First-principles data

Task: estimate the CCSD(T)//ωB97X-D3(BJ) result for the gas-phase ion-pair formation e⁻ + Mg(OH)2 → Mg(OH)⁺ + OH⁻ + e⁻ (remark: not checked against measurements).
Answer: thermochemical threshold at 0 K 10.35 eV

Task: estimate the r2SCAN-D4//ωB97X-D3(BJ) result for the CI3⁻ + I dissociation channel of electron attachment to an isolated CI4 molecule (remark: not checked against measurements).
Answer: thermochemical threshold at 0 K -1.08 eV

Task: estimate the B2GP-PLYP-D3(BJ)//ωB97X-D3(BJ) result for the gas-phase ion-pair formation e⁻ + Si(GeH3)(OMe)3 → Si(OMe)3⁺ + GeH3⁻ + e⁻ (remark: not checked against measurements).
Answer: thermochemical threshold at 0 K 7.79 eV

Q: What does PBE0-D3(BJ)//ωB97X-D3(BJ) give for the gas-phase dissociative electron attachment e⁻ + ReO2(NMe2) → ReO(NMe2)⁻ + O (remark: not checked against measurements)?
A: The thermochemical threshold at 0 K is 5.97 eV.

Q: What does r2SCAN-D4//ωB97X-D3(BJ) give for the ZrCl2I⁺ + Cl + 2e⁻ channel in electron ionization of gaseous ZrCl3I (remark: not checked against measurements)?
A: The thermochemical threshold at 0 K is 12.54 eV.

Q: What does CCSD(T)//ωB97X-D3(BJ) give for the gas-phase dissociative electron attachment e⁻ + GaHMeCl → GaHCl + CH3⁻ (remark: not checked against measurements)?
A: The thermochemical threshold at 0 K is 3.18 eV.

Q: What does B2GP-PLYP-D3(BJ)//ωB97X-D3(BJ) give for the gas-phase ion-pair formation e⁻ + Ru(chd)(CO) → Ru(chd)⁻ + CO⁺ + e⁻ (chd: 1,3-cyclohexadiene) (remark: not checked against measurements)?
A: The thermochemical threshold at 0 K is 16.16 eV.

Q: What does CCSD(T)//ωB97X-D3(BJ) give for ion-pair production in the gas phase (e + WHF3 → WF3⁺ + H⁻ + e) (remark: not checked against measurements; a ground state's spin is unsure)?
A: The thermochemical threshold at 0 K is 10.62 eV.